Calculated properties

With r²SCAN+rVV10, we obtain for the band of the bend of CH bonded to two C and Rh (mixed with the C-C stretch of CH bonded to two C and Rh; the highest in wavenumber of 6 such; 2 modes per cell) at the reacting site before the step C5H5* + H* → CpH (earlier: CpH dissociates at a bond to H) on Rh(111) (clean) (1.0 nm² per periodic cell) (remark: not checked against measurements) an IR band intensity per simulation cell (electric field along the surface normal) of 0.0 km/mol.
Calculations on the band of the antisymmetric deformation of CH3 bonded to Ru and Si (the lower in wavenumber of 2 such; 2 modes per cell) at the reacting site after the step SiHMe3 → SiMe3* + H* on Ru(0001) (clean) (1.0 nm² per periodic cell) with PBEsol (remark: not checked against measurements; the product may have lower forms) yield an IR band intensity per simulation cell (electric field along the surface normal) of 0.1 km/mol.
Calculations on the band of the bend of CH bonded to two C and Pt (mixed with the bend of CH bonded to two C and Ir; the 4th highest in wavenumber of 4 such; one mode per cell) at the reacting site after the step Pt(MeCp)Me3 → Pt(MeCp)Me2* + Me* on Ir(111) (clean) (1.0 nm² per periodic cell) with PBEsol (remark: not checked against measurements; other bonds also changed, which the equation doesn't show; the product may have lower forms) yield an IR band intensity per simulation cell (electric field along the surface normal) of 1.0 km/mol.
With r²SCAN+rVV10, we obtain for the band of the O-H stretch of hydrogen-bonded OH bonded to Si (one mode per cell) at the reacting site after the step O-SiMe3* + AlCl3 → O-AlCl2* + SiMe3Cl (earlier: SiMe3(NMe2) binds at O-H and loses NMe2 as HNMe2) on α-cristobalite SiO<sub>2</sub>(101) surface with 4.9 single silanol groups per nm² (1.6 nm² per periodic cell) (remark: not checked against measurements; the product may have lower forms) an IR band intensity per simulation cell (electric field along the surface normal) of 150 km/mol.